Task: estimate the PW91 result for beta-MoSi2 [P6222].
Answer: lowest optical-branch frequency at the BZ center (negative for an imaginary mode) 194.1 cm-1